compound & symmetry & case & measured & method & remark & bulk elastic modulus [GPa] \\
\hline
MnCo$_{2}$Pd$_{8}$ & C2/m & - & - & MACE-MPA-0 (machine-learned potential) & - & 158 \\
NbAg$_{2}$ & P6/mmm & - & - & DFT (PBEsol) & - & 161 \\
Pd$_{2}$NiIn & P4/mmm & fixed Pd$_{2}$AuIn cell & - & MACE-MPA-0 (machine-learned potential) & - & 77 \\
Hf$_{3}$GaC & Pm$\bar{3}$m & - & - & DFT (r2SCAN) & - & 156 \\
Y2PdAg & Fm-3m & - & - & DFT (PBEsol) & - & 87 \\
Li$_{2}$BaCrO$_{4}$ & I$\bar{4}$2m & fixed Li$_{2}$SrCrO$_{4}$ cell & - & DFT (r2SCAN) & - & 131 \\
LiHfCoGe & F-43m & on the lattice of LiHfIrGe & - & MACE-MPA-0 (machine-learned potential) & - & 69 \\
CuNi$_{2}$IO$_{6}$ & R3 & - & - & DFT (r2SCAN) & doubtful & 162 \\
HfZrPtTe6 & Cm & - & - & r2SCAN+rVV10 & - & 28 \\
MgPbSnSe3 & P3m1 & on the lattice of MgPbSnS3 & - & MACE-MPA-0 (machine-learned potential) & - & 81 \\
Cs$_{2}$KMoF$_{6}$ & Fm$\bar{3}$m & - & - & optPBE-vdW & - & 37 \\
LaY$_{4}$ & Cmmm & - & - & PET-OMat-S (machine-learned potential) & - & 31 \\
Ta$_{2}$MoCo$_{8}$Ni & P3m1 & - & - & EAM (force field) & - & 179 \\
C4I2F6Te & C2/c & - & - & SevenNet-0+D3(BJ) (machine-learned potential) & - & 10 \\
AuTaNbSb$_{3}$ & I2$_{1}$2$_{1}$2$_{1}$ & - & - & PET-OMat-S (machine-learned potential) & - & 119 \\
copper aluminum selenide (CuAlSe$_{2}$) & P4$_{2}$/m & - & CuAlSe2 (chalcopyrite, I-42d): bulk modulus 84 GPa & DFT (PBEsol) & - & 14 \\